Simulation summary

When Bi2TeSe2 (C2/m) is calculated with r2SCAN+D3(BJ), the average distance d_avg from Te to the 3 nearest atoms is 3.034 Å and the average distance d_avg from Se to the 3 nearest atoms is 2.961 Å. We ran r2SCAN+D3(BJ) on orthorhombic GaAlTeS2 (Cmc21) and found that its average distance d_avg from Te to the 3 nearest atoms is 2.636 Å. We ran DFT-r2SCAN on triclinic NaBaAgSnTeS3 (P1) and found that its average distance d_avg from Te to the 3 nearest atoms is 2.877 Å. When orthorhombic GaAlTe2Se (Cmc21) is calculated with r2SCAN+D3(BJ), the average distance d_avg from Te to the 3 nearest atoms is 2.724 Å.